DFT results

Si–N bond cleavage in Si(CH3)2(NH2)-NHSiH3 (a cluster model of SiCN) by H2F3⁻ in aqueous solution, 1 M etchant, 3 more waters treated explicitly, associative channel, distinct from the lowest-lying path found
functional: LC-ωPBE-D3(BJ)/SMD//B3LYP-D4
remark: this method missed its lab check; ωB97M-V's Si-N barriers are far below those from measured etch rates
overall free-energy barrier ΔG‡ (25 °C, largest climb from the reactants or any earlier minimum): 52.1 kJ mol⁻¹

the aqueous cleavage of the Sn-O bond of Sn(OH)-OSnOH (a cluster model of SnO) by H3PO4, 3 further explicit waters, etchant at 1 mol/L, a path on which the metal first binds the new group
functional: PBE0-D3(BJ)/SMD//B3LYP-D4
remark: this method missed its lab check; no saddle was found, so a constrained structure stands in for it; includes the metal's uptake of water; the metal may hold too few waters; forms with a further bridge, which can be much lower, were left out
relative free energy of TS2 at 25 °C (Sn-O cleavage, separated reactants taken as zero): -96.9 kJ mol⁻¹

diffusion of the interstitial B along the (112)[1-10] symmetric tilt grain boundary in θ-CuAl2
functional: RPBE
remark: not checked against measurements
E_seg relative to the same defect in bulk CuAl2 (negative = bound): 0.01 eV

3C-SiC in F-43m, In on C's site, charge +1, 2 unpaired electrons, no free-carrier scattering, 1e20 defects/cm³
functional: HSE06 (partly with r2SCAN force constants) + T-matrix and Boltzmann transport
remark: the same calculation in r2SCAN missed its lab check on dopants that give free carriers; the defect's scattering is probably a little low; leaves out scattering by the defect's spin or reorientation; may not be converged in the phonon mesh; rough, as its electronic state depends on the k-points
phonon thermal conductivity at 300 K with defect-induced force-constant changes but no mass difference: 185 W m⁻¹ K⁻¹

germanium (Ge), Ta_Ge defect, net charge +1, off-centre Ta in the optimised geometry, akin to an interstitial with an adjacent vacancy
functional: HSE06
remark: from a small supercell, whose images affect the defect strongly
minimum principal value of the onsite force-constant tensor Φii of the tantalum atom: 12.0 eV/Å²
Ta self-force constant in the principal direction of intermediate stiffness: 14.3 eV/Å²
on-site IFC of Ta (stiffest axis): 16.5 eV/Å²

amorphous HfO2 with a surface OH density of 6.7 nm⁻², band of the Hf-Cl stretch of Cl bonded to Hf (mixed with the antisymmetric Hf-O stretch of OH bonded to two Hf; 2 modes per cell) at the reacting site before the step O-HfCl3* + H2O → O-HfCl2(OH)* + HCl (earlier: HfCl4 binds at O-H and loses Cl as HCl), 1.2 nm² per periodic cell
functional: r2SCAN+rVV10
remark: not checked against measurements; one small patch, and a learned potential made the glass; less sure, as it couples to atoms that were held
infrared intensity I⊥ (per cell, field perpendicular to the surface plane): 42 km/mol

zircon (ZrSiO4), Ta_Zr defect
functional: r2SCAN
no. of unpaired electrons for defect charge +1: 0.0
no. of unpaired electrons for defect charge 0: 1
Ta site-projected magnetic moment inside the PAW augmentation sphere, defect charge 0: 0.75 Bohr magnetons

amorphous indium zinc oxide with an atomic In:Zn ratio of 1:3, O atom (bonded to 1 In and 3 Zn at 1.97 to 2.09 Å), non-defective cell, melt-quench realization 7
functional: HSE06 on r2SCAN geometries
remark: such values missed their lab check; a learned potential made the glass
C_Q (e²qQ/h) of ¹⁷O: 3.68 MHz

gallium interstitial in amorphous Y2O3, defect charge +3, ensemble average over cells
functional: r2SCAN
remark: not checked against measurements; a learned potential made the glass
energy barrier to migrate 10 Å from the most stable site: 4.28 eV

monoclinic zirconia in #14, Mg_Zr-Nb_Zr, most stable geometry for each charge state
functional: HSE06
remark: not checked against measurements
ΔEf (q = -1, EF = E_VBM) at a hydrostatic volume change ΔV/V0 = -1.5%: -69 meV
ΔEf (q = -1, EF = E_VBM) at a hydrostatic volume change ΔV/V0 = +1.5%: 78 meV
strain-induced shift in formation energy under -2% in-plane biaxial strain on (001), q = -1, EF = E_VBM: -116 meV
strain-induced shift in formation energy under +2% in-plane biaxial strain on (001), q = -1, EF = E_VBM: 96 meV
strain-induced shift in formation energy for charge state q = -1 with EF at the valence band maximum, uniaxial stress along [100], ε = -1%: 11 meV
strain-induced shift in formation energy for charge state q = -1 with EF at the valence band maximum, uniaxial stress along [100], ε = +1%: -9 meV

CH–O bond-breaking step HCO* → CH* + O* on Ni-terminated δ-Ni2Si(100) (b < a < c) with 15.3 Si nm⁻² preadsorbed, slab cell with a surface area of 1.05 nm²
functional: harmonic transition-state theory on optB88-vdW//rev-vdW-DF2
remark: the same calculation in rev-vdW-DF2 missed its lab check on clean surfaces' barriers
200 °C forward rate constant, log10(k/s⁻¹): 7.1
300 °C forward rate constant, log10(k/s⁻¹): 8.2
400 °C forward rate constant, log10(k/s⁻¹): 9.0
log10 of the reverse rate constant in s⁻¹ at 300 °C, per site at unit coverages: -9.6

orthorhombic disilicon dinitride oxide (Si2N2O) in #36, Mn_Si defect, charge +1, spin 1, about C1 symmetry, nucleus: O with 1 Si at 1.66 Å and 1 Mn at 1.68 Å, 1.68 Å from the atom with the most spin
functional: DD-PBE0 on HSE06 geometries
¹⁷O Fermi contact term: -1.06 MHz
anisotropic ¹⁷O hyperfine coupling constant b (A∥ = a + 2b): 4.57 MHz
¹⁷O quadrupole coupling constant: -5.02 MHz
spin density integrated over the atom's Voronoi cell: 0.005 electrons